Computed values

C interstitial inside the layer of free-standing monolayer 2H-MoTe2 by dielectric-dependent range-separated hybrid r²SCAN → stable charge state at midgap Fermi level 0.00 e, largest stable q (signed) 2 e, most negative thermodynamically stable charge 0.00 e
O on Se's site in free-standing monolayer WSe2 (2H) under 2% biaxial compression by r²SCAN+rVV10 → stable charge state at midgap Fermi level 0.00 e
vanadium-for-tungsten substitution paired with an adjacent hydrogen adatom in free-standing 2H-phase monolayer WS2 by r²SCAN+rVV10 → stable charge state at midgap Fermi level 0.00 e
vacancy of S in free-standing monolayer MoS2 (2H) under 2% biaxial compression by r²SCAN+rVV10 → stable charge state at midgap Fermi level 0.00 e